Calculated properties

| crystal | system | theory | remark | result |
|---|---|---|---|---|
| isolated slab with 6 metal-atom layers built from bulk P42/nmc ZrO2 in the (112) orientation | Miller indices referred to a 3.6 × 3.6 × 5.2 Å cell, clean surface, symmetry-constrained | one-shot HSE06 on r²SCAN+rVV10 orbitals and geometries | not checked against measurements; keeps its phase only while its symmetry is held; the k-mesh can miss a band edge | ionisation energy I (mean of top and bottom faces) 6.30 eV; χ (mean of both faces) 1.19 eV; calculated band gap (counting any surface states) 5.1 eV |
| a free-standing (001) film of 2 cation layers cut from monoclinic (P21/c) HfO2 | with 2 × (O replaced by 2 F) on each face per 26 Å² cell | one-shot HSE06 on r²SCAN+rVV10 orbitals and geometries | not checked against measurements; the k-mesh can miss a band edge | ionisation energy I (mean of top and bottom faces) 10.50 eV; χ (mean of both faces) 3.43 eV; calculated band gap (counting any surface states) 7.1 eV |
| free-standing (010) slab of monoclinic (P21/c) Hf0.5Zr0.5O2 with 6 cation layers | alternating Hf/Zr planes, under -1.5% in-plane biaxial strain, no adsorbates | r²SCAN+rVV10 | the same calculation in HSE06 missed its lab check; the k-mesh can miss a band edge | ionisation energy I from bulk Ev at the face with higher E_vac 8.35 eV; ionisation energy from the bulk band edge (face with the lower vacuum level) 8.32 eV |